crystal & symmetry & experiment & functional & remark & E$_f$ [eV per atom] \\
\hline
Sr$_2$CuRuFe$_2$Si$_4$ & C222, #21 & - & HSE & doubtful & -0.4 \\
CdIn$_4$P$_4$Se & R3m, #160 & - & PET-OMAD-S (machine-learned potential) & - & -0.3 \\
Zn$_2$STe & R3m, #160 & - & r2SCAN+SOC & doubtful: it includes the strain energy of another functional's geometry & -0.7 \\
Hf$_2$GeSb$_3$ & P$\bar{4}$m2, #115 & - & PET-OMat-S (machine-learned potential) & - & -0.4 \\
Sn$_3$SSe$_2$ & C2/m, #12 & - & PET-OMat-S (machine-learned potential) & - & -0.4 \\
SrPt$_5$ & P6/mmm, #191 & - & PET-OMat-S (machine-learned potential) & - & -0.6 \\
VP$_2$ & C2/m, #12 & - & r²SCAN & - & -0.7 \\
Ge$_2$SeS$_2$ & Cc, #9 & - & MACE-MPA-0 (machine-learned potential) & - & -0.2 \\
Hf3VCN3 & Pmmm & - & LDA & doubtful: it includes the strain energy of another functional's geometry & -1.7 \\
HfSi & Cmcm, #63 & HfSi (Pnma): formation enthalpy -34 kcal/mol (298 K, listed as formation energy) & MS-B86bl & - & -0.8 \\
Y$_2$Ni$_2$GeSi & P$\bar{6}$m2, #187 & - & PET-OMat-S (machine-learned potential) & - & -0.8 \\
Sr2MgIn3 & Cm & - & TPSS & doubtful: it includes the strain energy of another functional's geometry & -0.4 \\
scheelite-type LuVO4 & I41/a & - & optB86b-vdW & - & -3.2 \\
Pb$_4$SnS$_5$ & I4/mmm, #139 & - & LDA & - & -0.7 \\
MgInGaTe$_4$ & I$\bar{4}$, #82 & - & HSE & - & -0.6 \\
Al$_2$TeSe & C2, #5 & - & r²SCAN & - & -0.3 \\